Calculated properties

r2SCAN meta-GGA gives an antimony dopant on a phosphorus site (SbP) in zinc-blende aluminum monophosphide (uncharged) an interatomic separation r(Sb-Al) for the 4 Al atoms closest to Sb of 2.58 angstrom and a Sb–Al stretching force constant for the 4 nearest Al neighbors of 7.1 eV/Å².
DFT (PBEsol) predicts that cubic aluminium antimonide has an interatomic separation r(Sb-Al) for the 4 Al atoms closest to Sb of 2.67 angstrom and a Sb–Al stretching force constant for the 4 nearest Al neighbors of 5.0 eV/Å².